Calculated properties

Within PBE force theorem, ClF2Mo in I41/amd (transition: Néel) is found to have a θ_CW (magnetic force theorem) of -502 K, a magnon bandwidth W (force theorem) of 95 meV and a force-theorem magnon velocity of 37.5 km s⁻¹.

Within PBE force theorem, CoMnF4 in Cmmm (transition: Curie) is found to have a θ_CW (magnetic force theorem) of -345 K, a magnon bandwidth W (force theorem) of 75 meV and a force-theorem spin wave stiffness coefficient of 367 meV Å².

As2Co2Mn5Pt in P42/mmc (transition: Néel) was studied in PBE force theorem, where its θ_CW (magnetic force theorem) equals -965 K, its magnon bandwidth W (force theorem) equals 408 meV and its force-theorem magnon velocity equals 37.8 km s⁻¹.

Within PBE force theorem, CuNi4O5 in C2/m (transition: Néel) is found to have a θ_CW (magnetic force theorem) of -497 K.

Co4MnP in Cmcm (transition: Curie) was studied in PBE force theorem, where its θ_CW (magnetic force theorem) equals 1053 K, its magnon bandwidth W (force theorem) equals 644 meV and its force-theorem spin wave stiffness coefficient equals 457 meV Å².

Within PBE force theorem, Fe2NaO6Sr in Fm-3m (transition: Curie) is found to have a θ_CW (magnetic force theorem) of 508 K, a magnon bandwidth W (force theorem) of 148 meV and a force-theorem spin wave stiffness coefficient of 236 meV Å².

Within PBE force theorem, alpha-NaFeO2 in R-3m (transition: Néel) is found to have a θ_CW (magnetic force theorem) of -1758 K.

CaGe2MnY in Cmcm (transition: Néel) was studied in PBE force theorem, where its θ_CW (magnetic force theorem) equals -843 K.

Within PBE force theorem, Co6Rh in R-3 (transition: Curie) is found to have a θ_CW (magnetic force theorem) of 1518 K, a magnon bandwidth W (force theorem) of 570 meV and a force-theorem spin wave stiffness coefficient of 540 meV Å².

Within PBE force theorem, WMnB in Pnma (transition: Curie) is found to have a θ_CW (magnetic force theorem) of 672 K, a magnon bandwidth W (force theorem) of 323 meV and a force-theorem spin wave stiffness coefficient of 211 meV Å².

FeO4Sr2 in I4/mmm (transition: Curie) was studied in PBE force theorem, where its θ_CW (magnetic force theorem) equals 834 K and its magnon bandwidth W (force theorem) equals 273 meV.

Within PBE force theorem, HfIr2Mn in Fm-3m (transition: Curie) is found to have a θ_CW (magnetic force theorem) of 267 K, a magnon bandwidth W (force theorem) of 34 meV and a force-theorem spin wave stiffness coefficient of 108 meV Å².

Sc2HfFe6 in I41/amd (transition: Curie) was studied in PBE force theorem, where its θ_CW (magnetic force theorem) equals 1300 K, its magnon bandwidth W (force theorem) equals 550 meV and its force-theorem spin wave stiffness coefficient equals 637 meV Å².

Cr2O6Re in P42/mnm (transition: Curie) was studied in PBE force theorem, where its θ_CW (magnetic force theorem) equals -247 K.